First-principles data

formula, case, theory, remark, result
the reaction SiCl2I* → SiCl2* + I* on Si-terminated C54-TiSi2(111), -, r2SCAN+rVV10//rev-vdW-DF2, not checked against measurements, reaction energy (each species adsorbed separately) -0.17 eV
"amorphous WO3, OH coverage 4.1 nm⁻² (native WOx model)", "reaction O-H* + MoCl5 → O-MoCl4* + HCl at a full inhibitor layer of (dimethylamino)trimethylsilane (bound by SiMe3(NMe2) + H* → SiC3H9* + C2H7N; 2.7 per nm²), simulation cell cross-section 1.46 nm²", rev-vdW-DF2//r2SCAN+rVV10, "not checked against measurements; a product has no bond to the surface, and might desorb; a surface atom is drawn up, over an unknown barrier; may be too low, as electrons probably enter the slab's coarsely sampled conduction band; one patch of a glass that a learned potential made", reaction energy (from the separated reactants to the separated products) -0.23 eV
reaction Ru(Me-amd)(CO)* → Ru(CO)* + Me-amd* on Ru(10-11), "Me-amd: N,N'-dimethylacetamidinate", optB88-vdW//rev-vdW-DF2, "this method puts whole depositions too far uphill; close to its periodic image, so may depend on the cell's size", reaction energy (each species adsorbed separately) -0.24 eV
CH2CHO* + O* → CHCHO* + OH* step on the (321) surface of Mo, -, rev-vdW-DF2, not checked against measurements, reaction energy (each species adsorbed separately) 0.33 eV
"hydroxylated m-HfO2(-111) (2.3 terminal OH nm⁻², 2.3 bridging OH nm⁻²)", "reaction O-H* + (O)2Hf(NMe2)2* → (O)3Hf(NMe2)* + HNMe2 (later ligand exchange; following O-H* + Hf(NMe2)4 → O-Hf(NMe2)3* + HNMe2 and then O-H* + O-Hf(NMe2)3* → (O)2Hf(NMe2)2* + HNMe2; the grafted Hf is bonded to four O of the surface), periodic surface cell, 1.31 nm²", HSE06-D3(BJ)//r2SCAN+rVV10, not checked against measurements; the initial surface has a lower form, "reaction energy (to the separated products, at the best site found) 1.04 eV"
reaction WH(Cp)* → W(Cp)* + H* on W(110), -, r2SCAN+rVV10//rev-vdW-DF2, this method puts whole depositions too far uphill, reaction energy (each species adsorbed separately) 0.15 eV
Ir(111) with 1.0 O per nm² on its terrace, "etch step *IrO + *O → IrO2(g) (the Ir is an adatom, and takes O from the terrace), 1.02 nm² cell", RPBE//r2SCAN+rVV10, not checked against measurements, "reaction energy (to the adsorbed products, before desorption) 0.50 eV"
bare TiN(100), "reaction HexSH → SH* + C6H13* (HexSH = hexanethiol), 1.16 nm² cell", rev-vdW-DF2//r2SCAN+rVV10, not checked against measurements, reaction energy (from the separated reactants to the adsorbed products) -1.52 eV
the reaction CH3NHC* → CH3NC* + H* on Al/Co-terminated CoAl(110), -, RPBE//rev-vdW-DF2, not checked against measurements, reaction energy (each species adsorbed separately) 0.03 eV
decomposition of the TiCl adsorbate to Ti and Cl adatoms on aluminum-terminated Al3Ti(110), -, RPBE//rev-vdW-DF2, this method puts whole depositions too far uphill, reaction energy (each species adsorbed separately) 1.07 eV
reaction AlH2(iPr-amd)* → AlH2* + iPr-amd* on Cu(111), "iPr-amd: N,N'-diisopropylacetamidinate", optB88-vdW//rev-vdW-DF2, this method puts whole depositions too far uphill, reaction energy (each species adsorbed separately) 1.31 eV
α-cristobalite SiO2(101) with 4.9 single Si-OH groups per nm², "reaction O-H* + O-AlCl2* → (O)2AlCl* + HCl (later ligand exchange; following O-H* + AlCl3 → O-AlCl2* + HCl; the grafted Al is bonded to one O and one OH of the surface), periodic surface cell, 1.63 nm²", ωB97M-V//r2SCAN+rVV10, not checked against measurements, "reaction energy (to the separated products) 1.43 eV; reaction energy (to the separated products, at the best site found) 1.32 eV; reaction energy (to the adsorbed products, before desorption) 1.22 eV; desorption energy of the gaseous product 0.21 eV"